Computed values

formula	system	method	remark	calculated undoped host band gap [eV]
GaN (P63mc) at a doping level of 2.7×10²¹ cm⁻³ (6.25% substitution of N by F)	periodic array of neutral dopants, at the undoped r2SCAN lattice, site symmetry m, no spin-orbit coupling	LAK on r²SCAN geometries	not checked against measurements	2.704
Zn-doped GaAlAs2 (P-4m2, 1.4×10²¹ cm⁻³, 12.5% of Ga sites substituted)	ordered alloy, periodic array of neutral dopants, at the undoped r2SCAN lattice, no spin-orbit coupling	r2SCAN	not checked against measurements	1.448
BP (F-43m) with 6.25% of the B atoms replaced by Cd (2.7×10²¹ cm⁻³)	periodic array of neutral dopants, at the undoped r2SCAN lattice, no spin-orbit coupling	HSE06 on r²SCAN geometries	not checked against measurements	1.962
rutile GeO2 (P42/mnm) doped with W on 6.25% of the Ge sites (2.2×10²¹ cm⁻³)	periodic array of neutral dopants, at the undoped r2SCAN lattice, site symmetry mmm, no spin-orbit coupling	HSE06 on r²SCAN geometries	not checked against measurements	3.719